Computed values

V$_{2}$Cu$_{5}$O$_{8}$ [P2$_{1}$/c] / r2SCAN+U / bulk elastic modulus 52 GPa
CuLiO$_{2}$ [P6$_{3}$/m] / r2SCAN+U / bulk elastic modulus 40 GPa
BaSrTh2V4O12 [Pm] / r2SCAN / bulk elastic modulus 171 GPa
Ba2ZrF8 [Pnma] / r2SCAN+rVV10 / bulk elastic modulus 63 GPa
V$_{2}$NiCuO$_{7}$ [P2$_{1}$/c] / r2SCAN / bulk elastic modulus 101 GPa
PbSn3O8 [Immm] / r2SCAN+rVV10 / bulk elastic modulus 196 GPa
Zr$_{4}$Hf$_{3}$ThTeS$_{23}$ [Pm] / r2SCAN+rVV10 / bulk elastic modulus 40 GPa
ZnAgKTe$_{2}$ [Pnma] / r2SCAN+rVV10 / bulk elastic modulus 36 GPa
yttrium tungstate (Y$_{2}$W$_{3}$O$_{12}$) [P$\bar{1}$] / r2SCAN / bulk elastic modulus 69 GPa
SnGaCsS$_{4}$ [P2/c] / r2SCAN+rVV10 / bulk elastic modulus 28 GPa
V$_{5}$MnCl$_{12}$ [C2/m] / r2SCAN+U+rVV10 / bulk elastic modulus 25 GPa
Nb$_{2}$O$_{3}$F$_{3}$ [C2/c] / r2SCAN+rVV10 / bulk elastic modulus 156 GPa
Nb8InSb [P4/mmm] / r2SCAN / bulk elastic modulus 160 GPa
Bi$_{8}$Sn$_{2}$AuRh$_{9}$Zr$_{6}$Hf$_{4}$ [P$\bar{4}$] / r2SCAN / bulk elastic modulus 133 GPa
rock-salt barium sulfide [Fm$\bar{3}$m] / r2SCAN / bulk elastic modulus 45 GPa; vs measured: bulk modulus = 55.6 GPa
PdCoMn$_{2}$ [Fm$\bar{3}$m] / r2SCAN / bulk elastic modulus 153 GPa
Sc$_{2}$SiBSe [P$\bar{6}$m2] / r2SCAN / bulk elastic modulus 122 GPa
CdRbCsSiSe$_{4}$ [I222] / r2SCAN+rVV10 / bulk elastic modulus 25 GPa
pyrochlore tungsten trioxide / r2SCAN+U / bulk elastic modulus 138 GPa; vs measured: WO3 (P21/c): bulk modulus = 27 GPa
Co$_{2}$RbSb$_{2}$ [I4/mmm] / r2SCAN / bulk elastic modulus 29 GPa
tin monoxide (SnO) [P31c] / r2SCAN+rVV10 / bulk elastic modulus 31 GPa; vs measured: SnO (P4/nmm): bulk modulus = 35 GPa
Re$_{2}$TlKO$_{8}$ [I$\bar{4}$] / r2SCAN / bulk elastic modulus 25 GPa
Se$_{9}$S [P3$_{1}$21] / r2SCAN+rVV10 / bulk elastic modulus 20 GPa
ReMoW$_{2}$C$_{4}$ [Amm2] / PBEsol / bulk elastic modulus 412 GPa